formula; space group; case; theory; remark; result
TaN; P-62m; ε phase, (01-10)[0001] shear, other stress components relaxed; RPBE; -; "Cauchy shear stress τ under 1.4% shear deformation 2.51 GPa; Cauchy shear stress τ under 3.5% shear deformation 6.23 GPa; Cauchy shear stress τ under 7% shear deformation 12.1 GPa; Cauchy shear stress τ under 10.5% shear deformation 17.4 GPa; Cauchy shear stress τ under 14% shear deformation 21.8 GPa; Cauchy shear stress τ under 17.5% shear deformation 25.1 GPa"
cleavage of the Ti–O bond by HF in water for the Ti(OH)F2-OTi(OH)3 cluster model of TiO2; -; 3 additional explicit waters, etchant concentration 1 mol/L, via initial coordination of the entering group to the metal; ωB97M-V/SMD//B3LYP-D4; "this method missed its lab check; includes the metal's uptake of water; the metal may hold too few waters; forms with a further bridge, which can be much lower, were left out"; "ΔG(separated reactants → reactant complex) at 25 °C -22.6 kJ mol⁻¹; ΔG_TS1 referenced to the separate reactants (Ti–F bond making and H transfer, T = 25 °C) -6.9 kJ mol⁻¹; Gibbs free energy of the intermediate (bond intact, new non-water ligand on the metal) relative to the separated reactants at 25 °C -66.8 kJ mol⁻¹; Gibbs free energy change from the separated reactants to the product complex at 25 °C -34.4 kJ mol⁻¹"
cubic SrTiO3; Pm-3m; Rh at the Sr position (RhSr); DD-RSH-CAM; -; "most positive stable charge 3 e; lowest thermodynamically stable charge state -1 e"
Ge; Fd-3m; titanium interstitial at the 90° Shockley partial, Burgers vector 1/6⟨112⟩, line along ⟨110⟩, glide plane (111), core structure: glide set, with the double-period reconstruction, one defect per 16.1 Å of line; dielectric-dependent r²SCAN hybrid on r²SCAN geometries; "the same calculation in r2SCAN missed its lab check in Si; an electronic state is unsure"; defect–dislocation binding energy at midgap E_F, q = 0 at the core and q = +1 in the bulk, positive for attraction 0.90 eV
an extra Rh atom in hydrogenated amorphous silicon nitride (SiN:H) with 20% H; -; charge 0, mean over cells; r²SCAN; "not checked against measurements; the glass is a bond-switching model; a lower path may be missing; the guest binds to a flaw of the glass in some cells"; diffusion barrier for 10 Å of travel starting at the global-minimum site 2.10 eV
Ta; P4_2/mnm; interstitial C atom (C_{i}), most favorable site, C 7-fold coordinated to Ta, μ_C referenced to CH4 consumed and H2 formed; PBEsol on rescaled r²SCAN geometries; the same calculation in r2SCAN missed its lab check on heats of solution; "solution energy without ZPE correction 0.56 eV; solution energy E_sol with r²SCAN ZPE 0.01 eV"
the reaction Rh(EtCp)(CO)2* → Rh(CO)2* + (EtCp)* on Rh(111) precovered with 10.2 H per nm²; -; 1.57 nm² cell; harmonic transition-state theory on RPBE//rev-vdW-DF2; "DFT didn't follow the whole path; may be too fast, as any rise to the separated fragments isn't counted"; "log10 of the forward rate constant in s⁻¹ at 200 °C 2.4; log10 of the forward rate constant in s⁻¹ at 300 °C 4.3; log10 of the forward rate constant in s⁻¹ at 400 °C 5.7; log10 γ (reaction probability per gas-phase collision with the surface, no blocking by the layer, 300 °C) -5.3"
hydrogen interstitial (H_i) in amorphous In-Sn oxide with In:Sn = 5:1; -; sample #1 (155 atoms), Fermi level at the CBM, relative to ½H2; HSE06 (relaxed in HSE06); "a learned potential made the glass; not checked against measurements; includes a lasting rearrangement of the glass"; minimum E_form over sites (q = -1, hydroxyl next to 2 trapped electrons) 0.58 eV